Computed values

## B1 AlN (001) surface, thickness t = 10.1 Å
PET-OMat-S (machine-learned potential) results
E_surf: 1.29 J m⁻²

## SnSiO4 (C2221), (110) surface, 5.1 Å film
PBE results
remark: doubtful: it includes the strain energy of another functional's geometry
E_surf: 0.43 J m⁻²

## tetragonal CuZr2 (110) surface, thickness t = 6.8 Å
LDA results
remark: doubtful: it includes the strain energy of another functional's geometry
E_surf: 2.01 J m⁻²

## β-Sn3N4 (P63/m), (0001) surface, 5.2 Å film
PBEsol results
E_surf: 1.70 J m⁻²

## Ga3Al2PAs4 (11-20) surface (R3m), thickness t = 8.1 Å
PBE results
E_surf: 0.63 J m⁻²

## zinc-blende ZnSe (F-43m), (110) surface, 12.0 Å film
Stillinger-Weber (force field) results
E_surf: 0.95 J m⁻²
measured: surface energy = 0.6 J/m² ((110) face, fracture energy, fracture experiments)

## TaNbC (11-20) surface (P3m1), thickness t = 4.7 Å
r²SCAN results
E_surf: 3.39 J m⁻²

## TiCu (11-20) surface (P-6m2), thickness t = 4.1 Å
PET-MAD-S 1.6 (machine-learned potential) results
E_surf: 1.80 J m⁻²

## CoAl2 (11-20) surface (P-3m1), thickness t = 4.1 Å
PET-OMat-S (machine-learned potential) results
E_surf: 1.54 J m⁻²

## Ti2NbN3 (100) surface (C2/m), thickness t = 19.4 Å
PBEsol results
remark: doubtful: it includes the strain energy of another functional's geometry
E_surf: 1.53 J m⁻²

## Ir2Cu (101) surface (I4/mcm), thickness t = 7.1 Å
PET-MAD-S 1.6 (machine-learned potential) results
E_surf: 1.46 J m⁻²

## NbTi (Cmmm), (100) surface, 9.7 Å film
PBE results
remark: doubtful: it includes the strain energy of another functional's geometry
E_surf: 1.91 J m⁻²

## rutile MgF2 (P42/mnm), (001) surface, 6.2 Å film
LDA results
E_surf: 1.28 J m⁻²

## tetragonal AgGaS2 (110) surface, thickness t = 10.0 Å
SevenNet-l3i5 (machine-learned potential) results
E_surf: 0.35 J m⁻²

## WAlN2 (11-20) surface (P3m1), thickness t = 5.9 Å
PBEsol results
E_surf: 1.52 J m⁻²

## MgScPtSi (10-10) surface (P6_3mc), thickness t = 11.2 Å
LDA results
remark: doubtful: it includes the strain energy of another functional's geometry
E_surf: 1.70 J m⁻²